DFT results

crystal; space group; case; functional; remark; conduction band minimum below the vacuum level [eV]
IO₆PbSc; P312; (112̄0) facet, 8.1 Å film; HSEsol; -; 4.82
Hf₂Pt₂S₃Se₅; Cm; two-dimensional (2D) nanosheet, 1 layer; HSE06+D3; doubtful; 4.67
SeSi₂; -; neutral Se on the Si site (next to 2 Se and 2 Si) in a sheet, 24-atom cell; LDA; doubtful; 4.66
AlAs₅In₄; I4̄; (100) facet, 19.0 Å film; HSE06; -; 3.54
BaKSb; F4̄3m; (110) facet, 14.4 Å film; LAK; -; 2.19
Sr2P; R-3m; (11-20) surface, 8.8 Å film; MS-B86bl; -; 2.18
AgCl₆Tl₂V; -; (101̄0)-oriented film, about 12 Å thick (on the ordered crystal's own axes), with Br for the outermost Cl; HSE06; doubtful; 4.24
As₄In₂Sr₃; C2/m; (010) facet, 8.7 Å film; PBEsol; -; 3.31